Calculated properties

1. orthorhombic Ba3 Te5 Ti1 (Imm2, No. 44): r²SCAN+rVV10 energy of formation -1.64 eV/atom